* Y$_{2}$Zr$_{6}$N$_{7}$ (100) (Fm$\bar{3}$m): PBEsol γ$_{surf}$ 1.51 J m-2